Computed values

1. gaseous MoCl4O in the saturated vapor over solid Mo2O2Cl8, molecular solid, P-1, 1 f.u. per primitive cell: r2SCAN-D4//rev-vdW-DF2 (remark: the same calculation in rev-vdW-DF2 missed its lab check on differences between like compounds; melting and decomposition are ignored) mole fraction in the saturated vapor at a total pressure of 1 Torr 1